ScCu2GaO4 (space group P-3m1, #164), ε_biax = -1.5% in the (0001) plane
functional: r²SCAN
energy relative to the unstrained cell: 4.478 meV/atom
mean in-plane stress, positive in tension: -4.149 GPa

MoZrSe4 (space group P-6m2, #187), ε_biax = +2% in the (0001) plane
functional: rev-vdW-DF2
energy relative to the unstrained cell: 9.276 meV/atom
mean in-plane stress, positive in tension: 3.237 GPa

WNb2C3 (space group P-3m1, #164), ε_biax = +1% in the (0001) plane
functional: PET-OMAD-S (machine-learned potential)
energy relative to the unstrained cell: 2.371 meV/atom
mean in-plane stress, positive in tension: 3.587 GPa

hexagonal close-packed osmium, ε_biax = +3% in the (11-20) plane
functional: SevenNet-l3i5 (machine-learned potential)
energy relative to the unstrained cell: 42.23 meV/atom
mean in-plane stress, positive in tension: 15.45 GPa

CuZn2ScSe4 (space group I-42m, #121), -3% (001) biaxial strain, out-of-plane dimension fixed
functional: optB86b-vdW
energy relative to the unstrained cell: 17.92 meV/atom
mean in-plane stress, positive in tension: -4.246 GPa

ilmenite-type calcium metastannate, +1% [0001] uniaxial strain
functional: rigid-ion Morse (force field)
energy relative to the unstrained cell: 0.591 meV/atom
uniaxial stress, positive in tension: 1.399 GPa

tetragonal zirconium(IV) oxide, ε_biax = +2.4% in the (001) plane
functional: GGA-PBEsol
energy relative to the unstrained cell: 21.44 meV/atom
mean in-plane stress, positive in tension: 12.59 GPa

In4Se3S (space group P3m1, #156), +1% strain along [1-100], no Poisson relaxation
functional: MACE-MPA-0+D3(BJ) (machine-learned potential)
energy relative to the unstrained cell: 0.637 meV/atom
uniaxial stress, positive in tension: 0.687 GPa

Ti2Cr2AlN3 (space group P63mc), -1.5% biaxial strain in the (0001) plane
functional: MACE-MPA-0 (machine-learned potential)
energy relative to the unstrained cell: 4.849 meV/atom
mean in-plane stress, positive in tension: -5.124 GPa

GeSiO4 (space group P2_1/c, #14), +2.25% [001] uniaxial strain
functional: rigid-ion Morse (force field)
energy relative to the unstrained cell: 4.795 meV/atom
uniaxial stress, positive in tension: 7.664 GPa

In6AlAs4Sb3 (space group R3m, #160), ε_biax = +2% in the (0001) plane
functional: PET-OMat-S (machine-learned potential)
energy relative to the unstrained cell: 6.924 meV/atom
mean in-plane stress, positive in tension: 1.730 GPa

ZrTaC2 (space group P4/mmm, #123), ε_biax = +0.8% in the (001) plane
functional: PET-MAD-S 1.6 (machine-learned potential)
energy relative to the unstrained cell: 2.811 meV/atom
mean in-plane stress, positive in tension: 4.596 GPa

gallium mononitride (GaN), ε_biax = -2% in the (0001) plane
functional: GGA-PBEsol
energy relative to the unstrained cell: 12.87 meV/atom
mean in-plane stress, positive in tension: -9.226 GPa

dhcp aluminium, sheared by +2.25% between the [1-100] and [11-20] axes
functional: EAM (force field)
energy relative to the unstrained cell: 0.934 meV/atom
shear stress: 0.797 GPa

Ag2NiSn (space group P4/nmm, #129), ε_biax = +3% in the (110) plane
functional: PET-MAD-S 1.6 (machine-learned potential)
energy relative to the unstrained cell: 6.965 meV/atom
mean in-plane stress, positive in tension: 2.306 GPa

w-boron monoarsenide, ε_biax = +1.2% in the (0001) plane
functional: GGA-PBEsol
energy relative to the unstrained cell: 4.531 meV/atom
mean in-plane stress, positive in tension: 4.398 GPa

Sb2SeTe2, atomically thin sheet, strained -0.5% along both in-plane axes
functional: GGA-PBEsol
energy relative to the unstrained cell: 0.578 meV/atom
mean in-plane stress, positive in tension: -0.431 N/m

Cu2GaAlSe4 (space group I-4), -1.5% uniaxial strain along [001], other dimensions held
functional: MACE-MPA-0 (machine-learned potential)
energy relative to the unstrained cell: 1.288 meV/atom
uniaxial stress, positive in tension: -1.229 GPa

KSrVO4 (space group Pnma), +1.5% biaxial strain in the (100) plane
functional: PET-OMAD-S (machine-learned potential)
energy relative to the unstrained cell: 2.303 meV/atom
mean in-plane stress, positive in tension: 1.549 GPa

SnO (space group Pmn21), +2.4% biaxial strain in the (010) plane, other dimensions held
functional: LDA
energy relative to the unstrained cell: 5.371 meV/atom
mean in-plane stress, positive in tension: 1.862 GPa

ScSnSe2I (space group I-4m2), +3% uniaxial strain along [001]
functional: LDA
energy relative to the unstrained cell: 5.403 meV/atom
uniaxial stress, positive in tension: 1.859 GPa

Ge3Si7 (space group Cm, #8), +2.4% strain along [100], no Poisson relaxation
functional: Tersoff (force field)
energy relative to the unstrained cell: 6.461 meV/atom
uniaxial stress, positive in tension: 4.083 GPa

Si2GeSn (space group P-4m2), +1.5% biaxial strain in the (001) plane, other dimensions held
functional: GFN1-xTB (tight binding)
energy relative to the unstrained cell: 5.547 meV/atom
mean in-plane stress, positive in tension: 2.278 GPa

CdHgBe3Se5 (space group Imm2, #44), +1.2% [100] uniaxial strain
functional: MACE-MPA-0+D3(BJ) (machine-learned potential)
energy relative to the unstrained cell: 0.722 meV/atom
uniaxial stress, positive in tension: 0.909 GPa